At the PBEsol (partly with r2SCAN force constants) + T-matrix and Boltzmann transport level, the Zr_Si defect in 3C-silicon carbide in F-43m (1 × 10²⁰ neutral defects per cubic centimeter) (remark: the same calculation in r2SCAN missed its lab check; may not be converged in the phonon mesh; from a small supercell, whose images affect the defect strongly) shows a κ_L (300 K, defect mass perturbation only) of 219 W m-1 K-1 and a phonon thermal conductivity at room temperature with defect-induced force-constant changes but no mass difference of 260 W m-1 K-1.
According to PBEsol (partly with r2SCAN force constants) + T-matrix and Boltzmann transport, the Pt_Si defect in β-silicon nitride (1E20 defects/cm3 of charge -4, Pt relaxes away from the ideal site, no phonon scattering by carriers, direction-averaged) (remark: the same calculation in r2SCAN missed its lab check on dopants that give free carriers; the defect's scattering is probably a little low; this method makes the pure crystal's conductivity far too high) has a κ_ph at room temperature for a 20 nm phonon-boundary scattering length of 13.0 W m-1 K-1, a κ_ph at room temperature for a 100 nm phonon-boundary scattering length of 19.9 W m-1 K-1 and a κ_ph at room temperature for a 1000 nm phonon-boundary scattering length of 26.0 W m-1 K-1.
At the HSE06 (partly with r2SCAN force constants) + T-matrix and Boltzmann transport level, the Sb vacancy in cubic aluminum antimonide in F-43m (q = +3, without phonon-carrier scattering) (remark: the same calculation in r2SCAN missed its lab check on dopants that give free carriers; the defect's scattering is probably a little low; rough, as it's largely extrapolated to long waves; a lower structure may have been missed; this charge state may not be the stable one) shows a k_L (300 K, defect conc. 1e21 cm⁻³) of 4.07 W m-1 K-1.
According to r2SCAN + T-matrix and Boltzmann transport, the F_O defect in bixbyite indium(III) oxide (1×10²⁰ cm⁻³ of defects in the +1 charge state, neglecting phonon-carrier scattering) (remark: this method missed its lab check on dopants that give free carriers; the change in the bonds probably reaches beyond the atoms calculated) has a κ_L (300 K, defect mass perturbation only) of 13.4 W m-1 K-1.
At the HSE06 (partly with r2SCAN force constants) + T-matrix and Boltzmann transport level, the Li_i defect in zinc-blende GeSi (ordered model, q = +1, n_def = 1×10²⁰ cm⁻³, without phonon-carrier scattering) (remark: the same calculation in r2SCAN missed its lab check on dopants that give free carriers; the real, disordered material conducts heat much less well) shows a κ_ph at room temperature for a 20 nm phonon-boundary scattering length of 9.47 W m-1 K-1, a κ_ph at room temperature for a 100 nm phonon-boundary scattering length of 24.6 W m-1 K-1 and a κ_ph at room temperature for a 1000 nm phonon-boundary scattering length of 59.6 W m-1 K-1.
At the PBEsol (partly with r2SCAN force constants) + T-matrix and Boltzmann transport level, the N_O defect in bromellite (beryllium oxide) (1×10²⁰ cm⁻³ of defects in the -1 charge state, neglecting phonon-carrier scattering) (remark: the same calculation in r2SCAN missed its lab check on dopants that give free carriers; the defect's scattering is probably a little low; the change in the bonds probably reaches beyond the atoms calculated) shows a κ_lat perpendicular to c at room temperature of 320 W m-1 K-1 and a lattice thermal conductivity along the c axis at room temperature of 320 W m-1 K-1.
At the HSE06 (partly with r2SCAN force constants) + T-matrix and Boltzmann transport level, the C_O defect in monoclinic hafnia in P2_1/c (mean over crystal directions, 1×10²⁰ cm⁻³ defects of net charge +4, carbon displaced on relaxation to a quasi-interstitial position by the empty threefold oxygen site, scattering by free electrons and holes omitted) (remark: the same calculation in r2SCAN missed its lab check on dopants that give free carriers; the host's anharmonic force constants fit less well than usual) shows a κ_L (300 K, defect mass perturbation only) of 13.0 W m-1 K-1.
According to HSE06 (partly with r2SCAN force constants) + T-matrix and Boltzmann transport, the Be_Al defect in α-aluminum oxide (off-site Be, q = +3, direction-averaged, carrier scattering not included) (remark: the same calculation in r2SCAN missed its lab check on dopants that give free carriers; the defect's scattering is probably a little low) has a lattice thermal conductivity (LTC) with 1 × 10^17 defects/cm^3 at room temperature of 37.3 W m-1 K-1, a lattice thermal conductivity at room temperature for a defect concentration of 1 × 10¹⁸ cm⁻³ of 37.2 W m-1 K-1, a κ_lat(300 K) at a defect concentration of 1×10¹⁹ cm⁻³ of 35.9 W m-1 K-1, a k_ph (300 K, defect conc. 1e20 cm⁻³) of 27.8 W m-1 K-1 and a k_L (300 K, defect conc. 1e21 cm⁻³) of 13.6 W m-1 K-1.
At the HSE06 (partly with r2SCAN force constants) + T-matrix and Boltzmann transport level, the Na_B defect in cubic boron nitride in F-43m (charge state +1, 3 unpaired electrons, free-carrier scattering neglected, defect concentration 1 × 10²⁰ cm⁻³) (remark: the same calculation in r2SCAN missed its lab check on dopants that give free carriers; the defect's scattering is probably a little low; leaves out scattering by the defect's spin or reorientation; from a small supercell, whose images affect the defect strongly) shows a phonon thermal conductivity at room temperature with defect-induced force-constant changes but no mass difference of 356 W m-1 K-1.
At the r2SCAN + T-matrix and Boltzmann transport level, the F_i defect in wurtzite gallium nitride in P6_3mc (-1 charge state, 1 × 10²⁰ defects per cm³, excluding scattering by free carriers, isotropic average) (remark: this method missed its lab check on dopants that give free carriers; the defect's scattering is probably a little low) shows a κ_ph at room temperature for a 20 nm phonon-boundary scattering length of 18.4 W m-1 K-1, a κ_ph at room temperature for a 100 nm phonon-boundary scattering length of 45.5 W m-1 K-1 and a κ_ph at room temperature for a 1000 nm phonon-boundary scattering length of 95.1 W m-1 K-1.
According to HSE06 (partly with r2SCAN force constants) + T-matrix and Boltzmann transport, the K_Al defect in 2H-aluminum nitride (-2 charge state, 1 × 10²⁰ defects per cm³, excluding scattering by free carriers, isotropic average) (remark: the same calculation in r2SCAN missed its lab check on dopants that give free carriers; the defect's scattering is probably a little low) has a κ_ph at room temperature for a 20 nm phonon-boundary scattering length of 26.4 W m-1 K-1, a κ_ph at room temperature for a 100 nm phonon-boundary scattering length of 50.5 W m-1 K-1 and a κ_ph at room temperature for a 1000 nm phonon-boundary scattering length of 76.4 W m-1 K-1.
At the HSE06 (partly with r2SCAN force constants) + T-matrix and Boltzmann transport level, the Zr_B defect in zinc-blende boron phosphide (charge state +1, off-center Zr, free-carrier scattering neglected) (remark: the same calculation in r2SCAN missed its lab check on dopants that give free carriers; from a small supercell, whose images affect the defect strongly) shows a lattice thermal conductivity (LTC) with 1 × 10^17 defects/cm^3 at room temperature of 527 W m-1 K-1, a lattice thermal conductivity at room temperature for a defect concentration of 1 × 10¹⁸ cm⁻³ of 477 W m-1 K-1, a κ_lat(300 K) at a defect concentration of 1×10¹⁹ cm⁻³ of 323 W m-1 K-1 and a k_ph (300 K, defect conc. 1e20 cm⁻³) of 130 W m-1 K-1.
At the HSE06 (partly with r2SCAN force constants) + T-matrix and Boltzmann transport level, the K_C defect in cubic diamond (carbon) (+1 charge state with 2 unpaired e⁻, excluding scattering by free carriers) (remark: the same calculation in r2SCAN missed its lab check on dopants that give free carriers; leaves out scattering by the defect's spin or reorientation; from a small supercell, whose images affect the defect strongly; rough, as it relaxed to another structure than r2SCAN's; that move may be an artifact of one k-point) shows a lattice thermal conductivity (LTC) with 1 × 10^17 defects/cm^3 at room temperature of 2590 W m-1 K-1, a lattice thermal conductivity at room temperature for a defect concentration of 1 × 10¹⁸ cm⁻³ of 2410 W m-1 K-1, a κ_lat(300 K) at a defect concentration of 1×10¹⁹ cm⁻³ of 1660 W m-1 K-1 and a k_ph (300 K, defect conc. 1e20 cm⁻³) of 592 W m-1 K-1.
According to r2SCAN + T-matrix and Boltzmann transport, the Zn_Al defect in zinc-blende aluminum phosphide in F-43m (1×10²⁰ cm⁻³ of defects in the -1 charge state, neglecting phonon-carrier scattering) (remark: this method missed its lab check on dopants that give free carriers; the defect's scattering is probably a little low) has a phonon thermal conductivity at room temperature with defect-induced force-constant changes but no mass difference of 89.5 W m-1 K-1.
At the HSE06 (partly with r2SCAN force constants) + T-matrix and Boltzmann transport level, the As_Zr defect in monoclinic zirconium dioxide in P2_1/c (1E20 defects/cm3, charge -1 each, free-carrier scattering off, lattice constants a < b < c) (remark: the same calculation in r2SCAN missed its lab check on dopants that give free carriers; the defect's scattering is probably a little low; the host's anharmonic force constants fit less well than usual) shows a lattice thermal conductivity κ_lat in the [100] direction at room temperature of 9.84 W m-1 K-1, a phonon thermal conductivity in the b direction at room temperature of 11.8 W m-1 K-1 and a κ_ph (⊥ ab, T = 300 K) of 8.72 W m-1 K-1.
According to r2SCAN + T-matrix and Boltzmann transport, the Au_In defect in zinc-blende indium phosphide in F-43m (neutral charge state, spin moment 2 μ_B, defect density 1×10²⁰ cm⁻³) (remark: this method missed its lab check; leaves out scattering by the defect's spin or reorientation; sensitive to a small gap between the defect's levels) has a κ_L (300 K, defect mass perturbation only) of 30.7 W m-1 K-1 and a phonon thermal conductivity at room temperature with defect-induced force-constant changes but no mass difference of 14.9 W m-1 K-1.
According to r2SCAN + T-matrix and Boltzmann transport, the O_As defect in zinc-blende indium arsenide in F-43m (1×10²⁰ cm⁻³ of defects in the +1 charge state, neglecting phonon-carrier scattering) (remark: this method missed its lab check on dopants that give free carriers; the defect's scattering is probably a little low; the host's gap nearly or wholly closes in this functional; rough, as an atom is too loosely held to be harmonic) has a phonon thermal conductivity at room temperature with defect-induced force-constant changes but no mass difference of 8.41 W m-1 K-1.
At the PBEsol (partly with r2SCAN force constants) + T-matrix and Boltzmann transport level, the F_i defect in zinc-blende gallium arsenide in F-43m (q = -1, without phonon-carrier scattering) (remark: the same calculation in r2SCAN missed its lab check on dopants that give free carriers; the defect's scattering is probably a little low) shows a lattice thermal conductivity (LTC) with 1 × 10^17 defects/cm^3 at room temperature of 35.8 W m-1 K-1, a lattice thermal conductivity at room temperature for a defect concentration of 1 × 10¹⁸ cm⁻³ of 35.2 W m-1 K-1, a κ_lat(300 K) at a defect concentration of 1×10¹⁹ cm⁻³ of 31.7 W m-1 K-1, a k_ph (300 K, defect conc. 1e20 cm⁻³) of 21.6 W m-1 K-1 and a k_L (300 K, defect conc. 1e21 cm⁻³) of 9.57 W m-1 K-1.
At the PBEsol (partly with r2SCAN force constants) + T-matrix and Boltzmann transport level, a vacancy on Ga's site in β-Ga2O3 in C2/m (octahedral Ga site, charge -3, no free-carrier scattering, 1e20 defects/cm³, averaged over directions) (remark: the same calculation in r2SCAN missed its lab check on dopants that give free carriers; the defect's scattering is probably a little low; a lower structure may have been missed; this charge state may not be the stable one) shows a κ_ph at room temperature for a 20 nm phonon-boundary scattering length of 4.63 W m-1 K-1, a κ_ph at room temperature for a 100 nm phonon-boundary scattering length of 6.96 W m-1 K-1 and a κ_ph at room temperature for a 1000 nm phonon-boundary scattering length of 10.3 W m-1 K-1.
According to r2SCAN + T-matrix and Boltzmann transport, the Ti_Al defect in B3 aluminum arsenide (1×10²⁰ cm⁻³ of defects in the +1 charge state, neglecting phonon-carrier scattering) (remark: this method missed its lab check on dopants that give free carriers) has a κ_L (300 K, defect mass perturbation only) of 84.3 W m-1 K-1.
At the HSE06 (partly with r2SCAN force constants) + T-matrix and Boltzmann transport level, the In_Ga defect in gallium antimonide-I (charge-neutral) (remark: the same calculation in r2SCAN missed its lab check) shows a lattice thermal conductivity (LTC) with 1 × 10^17 defects/cm^3 at room temperature of 40.8 W m-1 K-1, a lattice thermal conductivity at room temperature for a defect concentration of 1 × 10¹⁸ cm⁻³ of 40.6 W m-1 K-1, a κ_lat(300 K) at a defect concentration of 1×10¹⁹ cm⁻³ of 38.6 W m-1 K-1, a k_ph (300 K, defect conc. 1e20 cm⁻³) of 29.7 W m-1 K-1 and a k_L (300 K, defect conc. 1e21 cm⁻³) of 15.9 W m-1 K-1.
At the HSE06 (partly with r2SCAN force constants) + T-matrix and Boltzmann transport level, the Pb_Ge defect in diamond-cubic germanium in Fd-3m (charge-neutral) (remark: the same calculation in r2SCAN missed its lab check) shows a lattice thermal conductivity (LTC) with 1 × 10^17 defects/cm^3 at room temperature of 66.3 W m-1 K-1, a lattice thermal conductivity at room temperature for a defect concentration of 1 × 10¹⁸ cm⁻³ of 65.1 W m-1 K-1, a κ_lat(300 K) at a defect concentration of 1×10¹⁹ cm⁻³ of 58.2 W m-1 K-1, a k_ph (300 K, defect conc. 1e20 cm⁻³) of 39.1 W m-1 K-1 and a k_L (300 K, defect conc. 1e21 cm⁻³) of 16.4 W m-1 K-1.
At the PBEsol (partly with r2SCAN force constants) + Boltzmann transport (3- and 4-phonon and isotope scattering) level, zinc-blende GaP in F-43m (remark: only informally compared with measurements) shows a κ_ph at room temperature for a 20 nm phonon-boundary scattering length of 8.12 W m-1 K-1, a κ_ph at room temperature for a 100 nm phonon-boundary scattering length of 21.9 W m-1 K-1 and a κ_ph at room temperature for a 1000 nm phonon-boundary scattering length of 56.1 W m-1 K-1.
According to PBEsol (partly with r2SCAN force constants) + T-matrix and Boltzmann transport, the Ge_In defect in rhombohedral indium gallium zinc oxide in R3m (ordered model, q = +1, n_def = 1×10²⁰ cm⁻³, without phonon-carrier scattering) (remark: the same calculation in r2SCAN missed its lab check on dopants that give free carriers; the defect's scattering is probably a little low; the real, disordered material conducts heat much less well) has a κ_lat perpendicular to c at room temperature of 23.4 W m-1 K-1 and a lattice thermal conductivity along the c axis at room temperature of 17.6 W m-1 K-1.